Mn3PtN [R-3m], at 8 GPa / DFT (PBEsol) / calculated VBM–CBM gap 0.0 eV
monoclinic W3TaSi8 [C2/m, monoclinic], +1% axial strain in the [100] direction / DFT (PBE) / calculated VBM–CBM gap 0.0 eV